Calculated properties

Formula, Space group, Functional, Direction-averaged linear expansion coefficient αL(300 K) computed with the r2SCAN functional [×10⁻⁶ K⁻¹], Average linear thermal expansion coefficient from 300 to 1000 K calculated with r2SCAN [×10⁻⁶ K⁻¹], Thermodynamic Gruneisen parameter γth at T = 300 K from the r2SCAN meta-GGA, Isochoric temperature derivative of pressure at 300 K from r2SCAN [MPa/K]
FeVSi₂, P2₁, "r2SCAN, quasi-harmonic to first order", 9.7, 10.76, 1.57, 4.64